Simulation summary

formula; symmetry; system; theory; remark; defect formation enthalpy ΔHf [eV]
AlN7Sc6; #12; Va_N^0 (site 3 of 4), 42-site supercell, all Δμ = 0 relative to the elemental phases; r2SCAN meta-GGA; -; 4.1
InS4Sc6; #11; Va_Sc^0 (3-fold site), 44-site supercell, all Δμ = 0 relative to the elemental phases; DFT (PBEsol); -; 1.9
LaMg10Pd2; #2; Va_Pd^0, 26-site supercell, all Δμ = 0 relative to the elemental phases; r2SCAN meta-GGA; -; 2.5
YScO3 (yttrium scandate); #146; Va_O^0 (site 2 of 2), 30-site supercell, all Δμ = 0 relative to the elemental phases; r2SCAN meta-GGA; -; 7.0
Ga8S3Se5; #156; Va_Se^0 (site 4 of 5), 48-site supercell, all Δμ = 0 relative to the elemental phases; optPBE-vdW; doubtful: it includes the strain energy of another functional's geometry; 2.2
InN7Sc5Y; #8; Va_N^0 (site 2 of 7), 28-site supercell, all Δμ = 0 relative to the elemental phases; rMS-RPBEl; doubtful: it includes the strain energy of another functional's geometry; 2.6
Au2MgO4; #15; Va_Au^0, 28-site supercell, all Δμ = 0 relative to the elemental phases; r2SCAN meta-GGA; -; 3.5
Sc2FeS4; I41/amd; neutral Li interstitial, 28-atom cell, from the pure elements; PET-OMat-S (machine-learned potential); -; -1.5
AsBaHMg; #129; Va_As^0, 32-site supercell, all Δμ = 0 relative to the elemental phases; DFT (PBEsol); -; 3.4
GaO6Sc3; #36; Va_O^0 (site 1 of 4), 40-site supercell, all Δμ = 0 relative to the elemental phases; SevenNet-0 (machine-learned potential); -; 4.9
AgCa2Sn4Zn3; #115; Zn_Sn^0 (site 1 of 3), 30-site supercell, all Δμ = 0 relative to the elemental phases; PET-OMAD-S (machine-learned potential); -; 0.1
CaLaPt4; #216; Ca_La^0, 24-site supercell, all Δμ = 0 relative to the elemental phases; r2SCAN meta-GGA; -; 0.6